Simulation summary

CH₃CH₂CHC(ads) on Ni(111); rev-vdW-DF2; shortest adsorbate-to-substrate C–Ni bond distance: 1.84 Å; longest C-C bond length in the adsorbate: 1.53 Å
Ni(CO)₄/NiAl(110), clean surface, coverage 1.08 × 10¹⁴ cm⁻², molecular state; rev-vdW-DF2 (remark: partly dissociated, with a bond stretched by over 18%; at best metastable, as a reacted form is lower in r2SCAN+rVV10); shortest C(adsorbate)-Ni(surface) bond length: 1.80 Å